Calculated properties

* a-InGaZnO4 model prepared by cooling at 3 K/ps, O atom (bonded to 2 In and 1 Zn; to 2 In, 1 Ga and 1 Zn without the defect; 2.95 Å from the defect) at an O vacancy holding one H (charge -1; as H on metal; the missing O was bonded to 2 In, 1 Ga and 1 Zn; nearest metals In at 1.3 Å, In at 2.1 Å, Ga at 2.3 Å, Zn at 2.7 Å and Ga at 3.4 Å): LAK on r2SCAN geometries (remark: such values missed their lab check; a learned potential made the glass; metals trap two of the electrons, and in HSE06 such forms are almost never as stable as charge +1) quadrupole coupling C_Q of ¹⁷O -2.63 MHz